crystal; symmetry; system; theory; remark; result
single N adatom on clean TiN(100); -; -; r2SCAN+rVV10; the program warned about an electronic state; "distance to the nearest N atom (at the easiest hop's saddle) 1.90 Å; height above the clean surface's outermost atom (at the easiest hop's saddle) 1.29 Å; Bader charge (at the easiest hop's saddle) -0.99 e; magnitude of its Hirshfeld spin moment (at the easiest hop's saddle) 0.00 μB"
C (carbon); Fd-3m, No. 227; interstitial Cu, lowest-energy structure on the migration pathway; r2SCAN meta-GGA; "a rival form or path lies close; this method missed its lab check"; "lowest principal value of the elastic dipole (positive if it expands the crystal) (charge 0) 21.6 eV; middle principal value of the elastic dipole (positive if it expands the crystal) (charge 0) 27.0 eV; highest principal value of the elastic dipole (positive if it expands the crystal) (charge 0) 93.5 eV"
association complex formed by SiCl4 and Al(C2H5)3 in the gas phase before they exchange ligands to yield SiCl3CH2CH3 and Al(C2H5)2Cl; -; spin-zero state; r2SCAN-D4//ωB97X-D3(BJ); not checked against measurements; enthalpy at 298 K relative to the separated reactants -18.9 kJ/mol
gas-phase reaction ZrCl3(OMe) → ZrCl2(OMe) + Cl; -; -; a collision-limit estimate on CCSD(T)//PBE0-D3(BJ); not checked against measurements; "log10 of an upper bound on the high-pressure rate constant in s⁻¹ (200 °C) -35.0; log10 of an upper bound on the high-pressure rate constant in s⁻¹ (300 °C) -25.7; log10 of an upper bound on the high-pressure rate constant in s⁻¹ (400 °C) -19.3"
self-trapped holes (a peroxide at charge +2) in amorphous In-Ga-Zn oxide (In:Ga:Zn = 4:2:3); -; on atoms within a few Å of an O site at the top of the valence band, originally bonded to Zn at 1.93 Å, Zn at 2.02 Å, In at 2.06 Å; HSE06 hybrid DFT; "a learned potential made the glass; not checked against measurements, and a related check on crystals missed; a single hole may be bound too weakly; one site in one model"; effective correlation energy U -0.25 eV
bare (0001)-oriented ruthenium surface; -; "O atom (in C4CrO4; bonded to C, and to Ru of the surface; O-C 1.22 Å, O-surface Ru 2.19 Å) of reacted Cr(CO)6 (split into C4CrO4 (on Ru) and 2 × CO (on Ru)), adsorbate coverage of 0.99 per nm²"; RPBE ΔSCF on r2SCAN+rVV10 geometries; "not checked against measurements; other products may be lower"; core-level O 1s binding-energy shift (relative to O bonded to C in gaseous Cr(CO)6, after adding the adsorbate-free surface's work function) -3.91 eV
solid-state Mo2Cl10; -; molecular crystal in the P-1 structure, primitive cell of 1 formula unit; r2SCAN-D4//rev-vdW-DF2; "the same calculation in rev-vdW-DF2 missed its lab check on differences between like compounds; melting and decomposition are ignored; the crystal has an imaginary mode; the crystal's vibrations may need more k-points; the crystal's electronic state is unsure"; "log10 of the vapor pressure in Pa (25 °C) 1.2; log10 of the vapor pressure in Pa (75 °C) 3.2; log10 of the vapor pressure in Pa (125 °C) 4.6; log10 of the vapor pressure in Pa (175 °C) 5.8; sublimation temperature at a vapor pressure of 1 Torr 319 K"
TiF4 on low-cristobalite SiO2(101) with OSiMe3 and OH densities of 2.4 and 2.4 per nm², respectively; -; molecular adsorption, coverage 0.61 nm⁻²; r2SCAN+rVV10; "distant slab atoms move, so it may depend on the cell's size; one of several forms of this termination"; "deformation energy of the surface 0.22 eV; deformation energy of the adsorbate 0.37 eV; interaction energy of the deformed adsorbate and surface -1.45 eV; nonlocal dispersion term of the adsorption energy -0.35 eV; zero-point energy change on adsorption 0.03 eV; highest harmonic wavenumber of the adsorbate 760 cm-1"